With r2SCAN, we obtain for SrMg2Sb2 [P-3m1] a formation enthalpy of -0.9 eV per atom.
Calculations on MgV2Ga4 [I4/mmm] with r2SCAN yield a formation enthalpy of -0.3 eV per atom.
With PBEsol, we obtain for Ta2Cr2C3 [R-3m] a formation enthalpy of -0.4 eV per atom.
Calculations on ZnHg₃Te₄ [#121] with HSEsol yield a formation enthalpy of -0.3 eV per atom.
Calculations on N₂S₃O [#9] with r2SCAN+rVV10 yield a formation enthalpy of 0.1 eV per atom.
Calculations on FeCo2Al8 [Immm] with r2SCAN yield a formation enthalpy of -0.3 eV per atom.
With PBEsol, we obtain for InCu₂La₂ [#127] a formation enthalpy of -0.3 eV per atom.
With HSE06, we obtain for TaTiN₃ [#14] a formation enthalpy of -1.2 eV per atom.
Calculations on NiBiO₄ [#109] with r2SCAN yield a formation enthalpy of -0.9 eV per atom.
Calculations on VTi₂O₅ [#9] with r2SCAN+U yield a formation enthalpy of -3.0 eV per atom.
With r2SCANh, we obtain for Ag₂₄Sb₇CS₃₂ [#8] a formation enthalpy of -0.2 eV per atom.
Calculations on ZrGeSi [#63] (treated as non-magnetic) with r2SCAN yield a formation enthalpy of -0.6 eV per atom.